First-principles data

[HSE06] Nb7Ta2(010) surface (No. 12), 4.6 Å film: work function φ = 4.5 eV
[SCAN+rVV10] CaGeNi(100) surface (No. 129), 12.4 Å film: work function φ = 3.4 eV
[r2SCAN+SOC] RhSc3(010) surface (No. 62), 4.2 Å film: work function φ = 2.8 eV
[PBEsol] HfMoPdTi(110) surface (No. 99), 6.8 Å film: work function φ = 4.3 eV
[HSEsol] CaMgAgGa (F-43m), (110) surface, 9.8 Å film: work function φ = 3.2 eV
[PBEsol] Ge2HfNi2(100) surface (No. 129), 3.8 Å film: work function φ = 4.5 eV
[PBEsol] GaScY(100) surface (No. 129), 8.5 Å film: work function φ = 3.0 eV
[r2SCAN+SOC] Ag3Mg2Sc2(0001) surface (No. 166), 14.2 Å film: work function φ = 3.7 eV
[PBEsol] LaNiP2Rh(100) surface (No. 129), 6.1 Å film: work function φ = 3.8 eV
[r²SCAN] NiHfAs2 (Pnma), (001) surface, 13.0 Å film: work function φ = 4.9 eV
[r²SCAN] FeCo5Ga6 (Immm), (001) surface, 18.1 Å film: work function φ = 4.9 eV
[HSE06] Co2Mo, (001)-oriented slab, about 8 Å thick ({0001} on the underlying hexagonal axes), with Ru for the outermost Co: work function φ = 5.2 eV
[HISS] CuTa2W, (110)-oriented slab, about 9 Å thick, with Rh for the outermost Cu: work function φ = 4.9 eV
[HSE12s] Fe2NiPt(11-20) surface (No. 166), 6.5 Å film: work function φ = 4.1 eV
[BLYP] GeNbSc, (001)-oriented slab, about 7 Å thick (on the ordered crystal's own axes), with Sb for the outermost Sc: work function φ = 3.5 eV
[r²SCAN] Au4HfSc(010) surface (No. 12), 3.5 Å film: work function φ = 4.2 eV
[r2SCAN+D3(BJ)] CuAl4 (R-3m), (0001) surface, 11.1 Å film: work function φ = 3.9 eV
[r2SCAN+D3(BJ)] Se5V, Ti atom occupying a vanadium lattice site in a sheet, 1 in 6 (remark: doubtful): work function φ = 4.6 eV
[PBEsol] S3SeSnW(110) surface (No. 44), 10.2 Å film: work function φ = 5.4 eV
[HISS] Ni2Si, (100)-oriented slab, about 8 Å thick: work function φ = 4.9 eV
[PBEsol] BiIn(100) surface (No. 129), 4.9 Å film (remark: doubtful): work function φ = 4.1 eV
[r2SCAN+rVV10] V5Ir (Cmmm), (100) surface, 6.4 Å film: work function φ = 5.0 eV
[PBEsol] CuGe2Sr2, (010)-oriented slab, about 9 Å thick (on the ordered crystal's own axes), with Na for the outermost Sr: work function φ = 3.3 eV
[HSE06] Al8Ru(110) surface (No. 139), 11.9 Å film: work function φ = 4.7 eV